harmonic transition-state theory on r2SCAN+rVV10//rev-vdW-DF2 gives the reaction MoCl4* → MoCl3* + Cl* on Si-terminated tetragonal MoSi2(112) precovered with 8.1 Cl per nm² (1.24 nm² cell) (remark: the same calculation in rev-vdW-DF2 missed its lab check on clean surfaces' barriers; the surface itself rearranges; the layer has a lower arrangement that the search missed; may include a further rebuilding of the surface; no saddle, and the path may rise further; may be too fast, as any rise to the separated fragments isn't counted) a log10 of the forward rate coefficient in s⁻¹ at 200 °C of -12.7, a log10 of the forward rate coefficient in s⁻¹ at 300 °C of -8.8 and a log10 of the forward rate coefficient in s⁻¹ at 400 °C of -6.1.